Formula; Case; Method; Remark; BE(O 1s) relative to E_vac of the surface prior to adsorption (single-line experimental calibration) [eV]; O 1s chemical shift referenced to the substrate's own O 1s line [eV]
α-cristobalite SiO2(101) slab with single (Q3) silanols at a coverage of 4.9 nm⁻²; "surface O atom (bonded to H and Si, and to Hf of the adsorbate; 0.2 Å below the adsorbate-free surface's top heavy atom) beside the adsorbed product of the step Ga-O-H* + HfCl4 → Ga-O-HfCl3* + HCl (earlier: GaMe3 binds at O-H and loses Me as CH4, then H2O replaces the grafted group's Me with OH, releasing CH4 (twice)), coverage 0.61 × 10¹⁴ cm⁻²"; PBEsol ΔSCF on r²SCAN+rVV10 geometries; "its lab check passed, but had no case like this; the product may have lower forms"; 538.89; 0.95